Li<sub>5</sub>NpO<sub>6</sub> in C2/m by DFT (r2SCAN) => effective mass of holes in the [10−1] direction 1.0 m_0, hole mass along the b-axis 3.6 m_0, effective mass of holes in the [101] direction 5.0 m_0